* monoclinic LaNbO4: DFT-PBEsol mean linear thermal expansion coefficient at room temperature (full QHA, PBEsol) 14.3 10⁻⁶/K, degree of cancellation of the positive part of the thermal expansion by negative-γ phonon modes at room temperature with the PBEsol functional 0.00 %; vs expt.: linear thermal expansion coefficient 14 10⁻⁶/K (fergusonite, 298 to 773 K, undoped, on cooling, dilatometry)